First-principles data

Cs2Ga2Br5Cl (space group P1, #1); LDA (remark: doubtful: it includes the strain energy of another functional's geometry); mixing energy relative to CsGaCl3 and CsGaBr3 in the P-1 structure: 0.844 meV atom⁻¹